[optB88-vdW//rev-vdW-DF2] surface reaction SiCl₄* → SiCl₃* + Cl* over NiSi(111) (Ni/Si termination) at an iPr-dad coverage of 0.6 per nm², 1.54 nm² cell, iPr-dad: 1,4-diisopropyl-1,4-diazabutadiene (remark: the same calculation in rev-vdW-DF2 missed its lab check on clean surfaces' barriers; the saddle is mainly another motion than the bond's breaking; the clean surface's cell may differ in width): ΔΔE_TS (covered − clean, each vs. gas phase) = -0.30 eV
[rev-vdW-DF2] the reaction Ir(C2H4)2(acac)* → Ir(CH3C(O)CC(CH3)O)(C2H4)2* + H* on Ir(111) precovered with 5.6 CO per nm², 1.61 nm² cell, acac: acetylacetonate (remark: this method missed its lab check on clean surfaces' barriers; the barrier may be too high, as the path starts above the reactants' lowest state; it binds differently on the clean surface): ΔΔE_TS (covered − clean, each vs. gas phase) = 1.12 eV
[RPBE//rev-vdW-DF2] Si₃H₈* dissociation into SiH₃SiHSiH₃* and H* on Si-terminated TaSi₂(101̄2) with 15.7 preadsorbed F atoms per nm², in-plane cell area 1.53 nm² (remark: the layer has a lower arrangement that the search missed; the surface itself rearranges; counts from the reactant's rearranged layer; the top may be too high, as its layer is in a higher form than the reactant's; the search may have missed a lower arrangement of the layer; may include a further rebuilding of the surface; it binds differently on the clean surface): ΔΔE_TS (covered − clean, each vs. gas phase) = 2.48 eV
[rev-vdW-DF2] dissociation of adsorbed N₂H₄ into 2 adsorbed NH₂ on Mo(110) at an acac precoverage of 2.3 nm⁻², 1.75 nm² cell, acac: acetylacetonate (remark: this method missed its lab check on clean surfaces' barriers; the layer has a lower arrangement that the search missed; the clean surface's cell may differ in width): ΔΔE_TS (covered − clean, each vs. gas phase) = 0.12 eV
[r²SCAN+rVV10//rev-vdW-DF2] reaction N₂H₄* → NH₂NH* + H* on Rh(211) precovered with 1.7 hfac per nm², 1.78 nm² cell, hfac: hexafluoroacetylacetonate (remark: the same calculation in rev-vdW-DF2 missed its lab check on clean surfaces' barriers; the layer has a lower arrangement that the search missed; the barrier may be too high, as the path starts above the reactants' lowest state; the layer rearranges into a higher form than its reference, and a lower one may exist; the search may have missed a lower arrangement of the layer; the slab's lower magnetic state isn't used; the clean surface's cell may differ in width): ΔΔE_TS (covered − clean, each vs. gas phase) = -0.01 eV
[rev-vdW-DF2] reaction HCOOH* → HCO* + OH* on Ru(10-15) precovered with 2.2 tmm per nm², 1.35 nm² cell, tmm: trimethylenemethane (remark: this method missed its lab check on clean surfaces' barriers; the layer has a lower arrangement that the search missed; counts from the reactant's rearranged layer; the search may have missed a lower arrangement of the layer): ΔΔE_TS (covered − clean, each vs. gas phase) = 0.15 eV
[r²SCAN+rVV10//rev-vdW-DF2] reaction Ni(CH2CHCH2)(Cp)* → Ni(cyclo[CCHCHCHCH])(CH2CHCH2)* + H* on Ni-terminated δ-Ni2Si(100) (axes b < a < c) precovered with 1.9 CH2CHCH2 per nm², in-plane cell area 1.05 nm² (remark: the same calculation in rev-vdW-DF2 missed its lab check on clean surfaces' barriers; the barrier may be too high, as the path starts above the reactants' lowest state; it binds differently on the clean surface): ΔΔE_TS (covered − clean, each vs. gas phase) = 1.14 eV
[RPBE//rev-vdW-DF2] elementary step Al(CH₃CH(CH₂)CH₃)3(ads) → Al(CH₃CH(CH₂)CH₃)2(ads) + CH₃CH(CH₂)CH₃(ads) on I-precovered Al₃Sc(111) (mixed Al–Sc termination, 5.4 I nm⁻²), in-plane cell area 2.03 nm² (remark: the saddle has no imaginary mode on a rigid slab; it binds differently on the clean surface): ΔΔE_TS (covered − clean, each vs. gas phase) = 1.63 eV
[optB88-vdW//rev-vdW-DF2] the reaction SiH2Cl2* → SiHCl2* + H* on Si-terminated NbSi2(10-12) precovered with 3.9 N(CH3)2 per nm², 1.53 nm² cell (remark: the same calculation in rev-vdW-DF2 missed its lab check on clean surfaces' barriers; the surface itself rearranges; the layer rearranges into a higher form than its reference, and a lower one may exist; getting through the layer probably has a higher barrier; it binds differently on the clean surface): ΔΔE_TS (covered − clean, each vs. gas phase) = 0.59 eV
[rev-vdW-DF2] Ni(CH₂CHCH₂)₂(ads) → Ni(CH₂CHCH₂)(ads) + CH₂CHCH₂(ads) on NiSi₂(111) (Si termination, Ni precoverage 15.6 nm⁻²), in-plane cell area 1.15 nm² (remark: this method missed its lab check on clean surfaces' barriers; an earlier saddle may be higher; it binds differently on the clean surface): ΔΔE_TS (covered − clean, each vs. gas phase) = 0.33 eV
[optB88-vdW//rev-vdW-DF2] surface reaction Ti(CH₃)Cl₃* → TiCl₃* + CH₃* over Si-terminated C54-phase TiSi₂(111) pre-covered by 3.7 adsorbed N(CH₃)₂ per square nanometre, in-plane cell area 1.36 nm² (remark: the same calculation in rev-vdW-DF2 missed its lab check on clean surfaces' barriers; the barrier may be far too high, as the path may not begin at the reactant's lowest pose; it binds differently on the clean surface): ΔΔE_TS (covered − clean, each vs. gas phase) = 0.94 eV
[RPBE//rev-vdW-DF2] TiI₄* → TiI₃* + I* over Al-terminated Al₃Ti(110) in the presence of 5.7 C₂H₅ per nm², in-plane cell area 1.4 nm² (remark: the saddle has no imaginary mode on a rigid slab; the program warned about an electronic state; the layer rearranges into a higher form than its reference, and a lower one may exist; it binds differently on the clean surface): ΔΔE_TS (covered − clean, each vs. gas phase) = 3.26 eV
[optB88-vdW//rev-vdW-DF2] reaction Co(iPr-dad)2* → Co(CH3CH(CH3)NCHCNCH(CH3)CH3)(iPr-dad)* + H* on Co/Si-terminated CoSi(100) precovered with 10.2 H per nm², 1.56 nm² cell, iPr-dad: 1,4-diisopropyl-1,4-diazabutadiene (remark: the same calculation in rev-vdW-DF2 missed its lab check on clean surfaces' barriers; it binds differently on the clean surface): ΔΔE_TS (covered − clean, each vs. gas phase) = 1.55 eV
[optB88-vdW//rev-vdW-DF2] the reaction SiH2I2* → SiHI2* + H* on Si-terminated tetragonal WSi2(112) precovered with 9.6 CO per nm², 1.24 nm² cell (remark: the same calculation in rev-vdW-DF2 missed its lab check on clean surfaces' barriers; the layer has a lower arrangement that the search missed; the surface itself rearranges; counts from the reactant's rearranged layer; the search may have missed a lower arrangement of the layer; may include a further rebuilding of the surface; the layer is metastable; only an estimate, as no saddle converged; it binds differently on the clean surface; the top lies below the separated reactants or products): ΔΔE_TS (covered − clean, each vs. gas phase) = 1.10 eV
[RPBE//rev-vdW-DF2] Ta(CH₃)₃Cl₂* → Ta(CH₃)₃Cl* + Cl* over Al-terminated Al₃Ta(110) in the presence of 5.0 C₂H₅ per nm², in-plane cell area 1.4 nm² (remark: the barrier may be too high, as the path starts above the reactants' lowest state; the layer rearranges into a higher form than its reference, and a lower one may exist; it binds differently on the clean surface): ΔΔE_TS (covered − clean, each vs. gas phase) = 1.21 eV